We ran HSE06+D3(BJ) on C3H5P3O8 (Cmc2_1, orthorhombic) and found that its CBM effective mass is 2.04 m₀.
We ran r²SCAN on Al2CoPt2FeMn2 (P-4m2, tetragonal) (remark: doubtful: the run may have ended in a false, metastable or unconverged electronic or spin state) and found that its total magnetic moment per atom is 1.42 μB per atom.